According to DFT (r2SCAN), a film of crystalline Ir₃Nb on ZrO₂, with 7 O/nm² at the interface (remark: a learned potential made the glass; this method failed its lab check) has an effective work function of 5.233 eV.